ZnInGeAs3 (Cm, monoclinic), +1.5% isotropic strain within the (001) plane; r2SCAN; a-axis lattice constant 13.79 angstrom; unit cell dimension b 4.163 angstrom; c 5.765 angstrom; density 5.305 g/cm^3; average nearest-neighbor distance 2.479 angstrom; shortest In–neighbor distance in the first coordination shell 2.631 angstrom
CoPtPdNi5 (P4/mmm, tetragonal), -1% [110] uniaxial strain; PBEsol; a-axis lattice constant 3.649 angstrom; c 6.955 angstrom; density 11.72 g/cm^3; average nearest-neighbor distance 2.464 angstrom; shortest Ni–neighbor distance in the first coordination shell 2.430 angstrom; distance from nickel to the furthest atom in its first coordination sphere 2.615 angstrom
zinc tin antimonide (I-42d, tetragonal); HSE06; a-axis lattice constant 6.325 angstrom; c 12.68 angstrom; density 5.599 g/cm^3; average nearest-neighbor distance 2.703 angstrom; shortest Sn–neighbor distance in the first coordination shell 2.825 angstrom; distance from tin to the furthest atom in its first coordination sphere 2.825 angstrom [experiment: a = 6.273, c = 12.546 Å (chalcopyrite, 298 K), density 5.752 g/cm³ (chalcopyrite, X-ray)]
Fe3Pt2Pd3 (P-4m2), +3% biaxial strain in the (001) plane; PBEsol; a-axis lattice constant 3.906 angstrom; c 7.334 angstrom; density 13.01 g/cm^3; average nearest-neighbor distance 2.662 angstrom; shortest Pd–neighbor distance in the first coordination shell 2.646 angstrom; distance from palladium to the furthest atom in its first coordination sphere 2.762 angstrom
Ta2NbSbO10 (Pm, monoclinic), +1.5% isotropic strain within the (010) plane; PBEsol; a-axis lattice constant 5.346 angstrom; unit cell dimension b 3.543 angstrom; c 12.62 angstrom; density 5.116 g/cm^3; average nearest-neighbor distance 1.878 angstrom; shortest Nb–neighbor distance in the first coordination shell 1.807 angstrom
V2NiRh (Cmcm, orthorhombic), +2% [100] uniaxial strain; r2SCAN; a-axis lattice constant 5.952 angstrom; unit cell dimension b 6.408 angstrom; c 5.323 angstrom; density 8.619 g/cm^3; average nearest-neighbor distance 2.484 angstrom; shortest V–neighbor distance in the first coordination shell 2.389 angstrom
Al6Si5 (R-3c), at 5 GPa; HSE06; a-axis lattice constant 11.05 angstrom; c 11.30 angstrom; density 2.522 g/cm^3; average nearest-neighbor distance 2.413 angstrom; shortest Si–neighbor distance in the first coordination shell 2.341 angstrom; distance from silicon to the furthest atom in its first coordination sphere 2.551 angstrom
Sr5CaO6 (C2/m, monoclinic), -2% isotropic strain within the (010) plane; HSE06; a-axis lattice constant 6.132 angstrom; unit cell dimension b 10.98 angstrom; c 6.128 angstrom; density 4.902 g/cm^3; average nearest-neighbor distance 2.481 angstrom; shortest O–neighbor distance in the first coordination shell 2.430 angstrom